Formula  Space group  Functional  Remark  Result
Zr6ZnTl  P4/mmm, no. 123  r²SCAN  -  shear modulus of elasticity 50 GPa; elastic modulus 128 GPa
Fm-3m TiN(100) on R3m Sb2TeSe2(0001)  -  r2SCAN+rVV10  -  shortest distance across the interface 3.14 angstrom; dipole-induced potential shift at the interface -1.17 eV
Pm-3m SrTiO3(100) on Pnma CaSnO3(010)  -  r2SCAN+rVV10 with HSE06 band edges  -  barrier height for holes going from the film to the substrate 0.660 eV; barrier height for electrons going from the substrate to the film -0.213 eV
2D heterostructure CdCl2/PtSSe  -  r2SCAN+rVV10 with HSE06 band edges  this method failed a lab check: barrier for holes  barrier height for holes going from the bottom layer to the top layer 2.93 eV
Pca2_1 ZrO2 (100) on a P2_1/c TaON (100) substrate  -  r2SCAN+rVV10  -  work of separation 3.08 J/m^2; shortest distance across the interface 2.05 angstrom; dipole-induced potential shift at the interface -0.637 eV
a-Al2O3 with a BiTi overlayer  -  r²SCAN  a learned potential made the glass; this method failed a lab check: effective work function on HfO₂  effective work function 4.03 eV
Fm-3m Cu (100) on a P-31m CaSb2O6 (10-12) substrate, coincidence cell 2  -  r2SCAN+rVV10  -  shortest distance across the interface 1.92 angstrom; dipole-induced potential shift at the interface 0.254 eV
Fm-3m KBr(110) on P63/mmc BaNiO3(11-20)  -  r2SCAN+rVV10  -  work of separation 0.670 J/m^2; shortest distance across the interface 2.50 angstrom; dipole-induced potential shift at the interface -0.0685 eV